Simulation summary

According to r²SCAN, Pd2Pt3Ag (#123) has a mean Bader effective charge QB of Pd of 0.15 e, a mean Bader effective charge QB of Pt of -0.18 e and a mean Bader effective charge QB of Ag of 0.25 e.

At the r2SCAN+U level, Ni2CoSbO6 (#1) shows a mean Bader effective charge QB of Ni of 1.33 e, a mean Bader effective charge QB of Co of 1.77 e, a mean Bader effective charge QB of Sb of 3.02 e and a mean Bader effective charge QB of O of -1.24 e.

At the r²SCAN level, ZrInSn2 (#123) shows a mean Bader effective charge QB of Zr of 1.23 e, a mean Bader effective charge QB of In of 0.01 e and a mean Bader effective charge QB of Sn of -0.62 e.

At the r²SCAN level, LaMg4Ag5 (P4/mmm) shows a mean Bader effective charge QB of La of 1.06 e, a mean Bader effective charge QB of Mg of 1.54 e and a mean Bader effective charge QB of Ag of -1.45 e.

According to r²SCAN, Hf2ZrGeO8 (I-42m) has a mean Bader effective charge QB of Hf of 2.74 e, a mean Bader effective charge QB of Zr of 2.74 e, a mean Bader effective charge QB of Ge of 2.49 e and a mean Bader effective charge QB of O of -1.34 e.

According to r²SCAN, NaTcRhP2 (#119) has a mean Bader effective charge QB of Na of 0.83 e, a mean Bader effective charge QB of Tc of 0.27 e, a mean Bader effective charge QB of Rh of -0.32 e and a mean Bader effective charge QB of P of -0.39 e.

According to r²SCAN, Zr4ZnSb (P4/mcc) has a mean Bader effective charge QB of Zr of 0.73 e, a mean Bader effective charge QB of Zn of -1.51 e and a mean Bader effective charge QB of Sb of -1.41 e.

According to r²SCAN, YV6Sn2Ge4 (#191) has a mean Bader effective charge QB of Y of 1.57 e, a mean Bader effective charge QB of V of 0.62 e, a mean Bader effective charge QB of Sn of -0.68 e and a mean Bader effective charge QB of Ge of -0.98 e.